1T-NbS<sub>2</sub> was studied in r²SCAN+rVV10, where its net spin moment equals 0.00 μB per atom.